Simulation summary

With r2SCAN, we obtain for substitutional Ti on the Si site with added H near the Si<sub>4</sub>O<sub>5</sub>N<sub>2</sub>/Si(001) interface (3.1 Å into the Si from interface 1) (remark: one site in one model; the passivant doesn't stay bonded at the defect; includes a wider rearrangement of the stack; not checked against measurements) an E<sub>bind</sub> (E<sub>F</sub> at Si VBM, relative to interstitial H at 5.5 Å depth in Si, positive = bound) of 0.71 eV.